AM05 predicts that Zr<sub>4</sub>FeNi [I422, No. 97] (remark: doubtful: it includes the strain energy of another functional's geometry) has an enthalpy of mixing ΔH<sub>mix</sub> from the I4/mcm end members Zr<sub>2</sub>Ni and Zr<sub>2</sub>Fe of 17.32 meV per atom.